* hydrogen interstitial in low-density a-InGaZnO4 with a density of 5.24 g cm⁻³, 168-atom model no. 7: HSE06 (relaxed in HSE06) (remark: a learned potential made the glass; not checked against measurements; the RPA puts such levels lower in energy) depth of the (+1/-1) level below the conduction band edge with each charge state at its most stable site and only the hydride counted at -1 -0.58 eV, thermodynamic (+1/-1) level measured downwards from the conduction band minimum, with the site optimized separately for each charge state -0.05 eV